lanthanum gold oxide LaAuO2 in No. 166, biaxial ε_∥ = +1.5%, (0001) plane | HSE06 | lowest optical-branch frequency at the BZ center (negative for an imaginary mode): 81.80 1/cm
Ir3Zn intermetallic in No. 187 | MVS | average DOS within approximately ±0.2 eV of the Fermi level: 0.820 states/eV per atom | mean Fermi velocity ⟨v_F⟩: 4.107 10⁵ m/s
PdSn4 intermetallic in No. 68 | MACE-MPA-0 (machine-learned potential) | lowest optical-branch frequency at the BZ center (negative for an imaginary mode): 35.64 1/cm
strontium calcium bromide SrCaBr4 in No. 10 | HSE06+D3 | highest Gamma-point phonon wavenumber of the calculated cell: 214.3 1/cm